dehydrated amorphous SiO₂ with strained, exposed Si sites and 1.4 free OH/nm², C atom (in C3H6O; bonded to O and 2 C, and to O of the surface) of reacted acetone (inserted into a surface Si-O bond), coverage 0.69 per nm² by r2SCAN on r2SCAN+rVV10 geometries (remark: one small patch, and a learned potential made the glass; the surface is metastable, as it has a lower form; other products may be lower) => Bader charge of C (ground state) 1.02 e, Bader charge of C (with the core hole, counting its charge) -0.05 e, adsorbate's gain of Bader electrons with the core hole (which overstates the charge transfer) 0.61